Simulation summary

InP in P4/nmm, sheet, 4 layers by PBE+D3(BJ) -> average nearest-neighbor distance ⟨dNN⟩ 2.678 angstrom, thickness d from the bottommost to the topmost atom 15.74 angstrom, average interlayer spacing 4.255 angstrom
pyrochlore-type lanthanum zirconate by PW91 -> calculated band gap 3.95 eV
Ti2LaKO6 in Cm, neutral oxygen vacancy (V_{O}) (site 2 of 4), periodic cell with 30 atoms by DFT (PBE) (remark: doubtful: the moment doesn't fit the electron count, so bands are partly filled on this k-mesh) -> calculated largest energy gap near the Fermi level 2.221 eV, calculated E_gap (HOMO-LUMO) 0.000 eV
Na3BN2 in P21/c by hybrid DFT (HSE06) -> calculated largest energy gap near the Fermi level 2.745 eV, calculated E_gap (HOMO-LUMO) 2.745 eV
ZrHf3Si4Se2S2 in Cm, neutral hafnium vacancy (V_{Hf}) (next to 4 S, 1 Se and 4 Si), 48-atom supercell, elemental reference states by DFT (r2SCAN) (remark: doubtful) -> ΔEf 5.19 eV
Ga2SeS in P63mc, sheet, 3 layers by PBE+D3(BJ) (remark: doubtful) -> average electron effective mass 0.18 m₀
Al3S4 in Fd-3m, neutral aluminum vacancy (V_{Al}) (6-fold site), supercell size: 56 atoms, chemical potential limit: Al-rich by DFT (r2SCAN) (remark: doubtful: it includes the strain energy of another functional's geometry) -> ΔEf -2.35 eV
Nb3CN2 in R32 by DFT (LDA) -> length of lattice vector a 5.110 angstrom, cell parameter along the c axis 8.497 angstrom
InGa7Se5S3, sheet by DFT (PBE) -> ΔHf -0.60 eV per atom
NbTaAsP in Imm2, neutral arsenic antisite on the phosphorus site (As_{P}), 36-atom supercell, elemental reference states by DFT (PBE) (remark: doubtful: it includes the strain energy of another functional's geometry) -> ΔEf 1.01 eV
ZrHfGe2O8 in P422, neutral oxygen vacancy (V_{O}), periodic cell with 24 atoms by DFT (PBEsol) -> maximum host-atom displacement Δr_max 0.338 angstrom
Au2Hf in I4/mmm, niobium substitutional on hafnium (Nb_{Hf}), 1/9 substitution by PET-OMat-S (machine-learned potential) -> energy of substitution 1.57 eV